DFT results

Q: What does GGA-PBEsol give for high quartz (silica)?
A: The structural energy difference relative to the C2/c form is 4.33 meV per atom.

Task: estimate the GGA-PBE result for trigonal lithium niobate (remark: doubtful: it includes the strain energy of another functional's geometry).
Answer: structural energy difference relative to the C2/c form -31.40 meV per atom

Q: What does r²SCAN give for post-perovskite magnesium metagermanate (Cmcm) (remark: doubtful: it includes the strain energy of another functional's geometry)?
A: The structural energy difference relative to the C2/c form is 132.5 meV per atom.